At the r²SCAN+SOC level, a substitutional antimony impurity at the germanium site (6-fold site) in Al₆Ge₅ [#167] (1 out of 30) (remark: doubtful: it includes the strain energy of another functional's geometry) shows a substitution energy of 0.71 eV.

According to HSE, a substitutional chlorine impurity at the sulfur site in Y₆PtTe₃S₂ [#12] (1 out of 8) (remark: doubtful: it includes the strain energy of another functional's geometry) has a substitution energy of 1.47 eV.

According to PET-OMAD-S (machine-learned potential), a substitutional gallium impurity at the silicon site (site 3 of 5) in ordered Sn₀.₁₈₇₅Si₀.₃₁₂₅Ge₀.₅ [#6] (1 out of 10) has a substitution energy of -0.21 eV.

According to AM05, a substitutional tin impurity at the aluminum site (site 1 of 2) in TiNbAl₂ [#119] (1 out of 18) (remark: doubtful: it includes the strain energy of another functional's geometry) has a substitution energy of 0.19 eV.

According to GGA-PBEsol, a substitutional rhenium impurity at the tantalum site in potassium tantalate (KTaO₃) [#221] (1 out of 7) (remark: doubtful: two programs disagree under PBEsol) has a substitution energy of 5.50 eV.

At the HSE level, Sc substituting for Ca in SrCaSi4 [P-3m1] (1 in 4) (remark: doubtful: it includes the strain energy of another functional's geometry) shows a substitution energy of 0.38 eV.

According to PET-OMat-S (machine-learned potential), Au substituting for Pd in Fe12PtPd3 [Im-3m] (1 in 6) has a substitution energy of 0.25 eV.

According to GGA-PBEsol, a substitutional germanium impurity at the nitrogen site (site 4 of 6) in SrMoN₃ [#1] (1 out of 18) has a substitution energy of 4.34 eV.

According to r²SCAN, Bi substituting for Sb in LaNiSb [P63/mmc] (1 in 8) has a substitution energy of 0.81 eV.

According to rev-vdW-DF2, substitutional arsenic in iridium (Ir) [#139] (1 out of 36) (remark: doubtful: it includes the strain energy of another functional's geometry) has a substitution energy of 1.34 eV.

According to HSE, a substitutional magnesium impurity at the calcium site in Ca₂LaIn₉ [#123] (1 out of 4) has a substitution energy of 1.31 eV.

At the GGA-PBEsol level, a substitutional cadmium impurity at the copper site in CuSn₂S₄ [#141] (1 out of 4) shows a substitution energy of 0.18 eV.

According to SCAN+rVV10, a substitutional rhodium impurity at the silicon site in ThSi2-type yttrium disilicide (1 out of 20) (remark: doubtful: it includes the strain energy of another functional's geometry) has a substitution energy of -3.36 eV.

At the r²SCAN+rVV10 level, Ti substituting for V (site 2 of 2) in Sc3VO6 [R-3] (1 in 4) shows a substitution energy of -1.44 eV.

According to GGA-PBEsol, a substitutional copper impurity at the zinc site in LaAu₄ZnAl₂ [#166] (1 out of 4) has a substitution energy of 0.16 eV.

At the AM05 level, Sb substituting for Se (3-fold site) in Bi2Se3O10 [C2/c] (1 in 6) (remark: doubtful: it includes the strain energy of another functional's geometry) shows a substitution energy of -0.22 eV.

According to HSE, a substitutional lead impurity at the indium site in WIr₂In [#123] (1 out of 8) has a substitution energy of 1.65 eV.

According to GGA-PBEsol, a substitutional rhenium impurity at the scandium site in rock-salt scandium monosulfide [#225] (1 out of 16) (remark: doubtful) has a substitution energy of 5.14 eV.

At the HSE level, a substitutional gold impurity at the platinum site (site 2 of 4) in Hf₂Pt₉Zn [#123] (1 out of 18) shows a substitution energy of 0.83 eV.

According to MACE-MPA-0 (machine-learned potential), a substitutional nickel impurity at the rhodium site in BaRh₂P₂ [#139] (1 out of 10) has a substitution energy of 0.51 eV.

At the BEEF-vdW level, a substitutional barium impurity at the rubidium site (site 1 of 2) in rubidium chloride (RbCl) [#160] (1 out of 14) (remark: doubtful: it includes the strain energy of another functional's geometry) shows a substitution energy of 0.65 eV.

According to DFT-LDA, a substitutional tungsten impurity at the tantalum site in Ta₂Co [#140] (1 out of 16) (remark: doubtful: it includes the strain energy of another functional's geometry) has a substitution energy of 0.31 eV.

At the DFT-LDA level, a substitutional mercury impurity at the cadmium site (site 1 of 3) in Cd₆S₅Se [#115] (1 out of 12) (remark: doubtful: it includes the strain energy of another functional's geometry) shows a substitution energy of 0.65 eV.

At the r²SCAN+SOC level, In substituting for Al in LaZnAl [P4/nmm] (1 in 8) shows a substitution energy of 0.06 eV.